{"compound": "Pb2ZnSSe2", "space_group": "Imm2", "method": "MACE-MPA-0 (machine-learned potential)", "remark": "without LO-TO splitting", "ω_max(Γ) [1/cm]": 271}
{"compound": "Na2LiOCl", "space_group": "P4/mmm", "method": "PET-MAD-S 1.6 (machine-learned potential)", "remark": "without LO-TO splitting", "ω_max(Γ) [1/cm]": 701}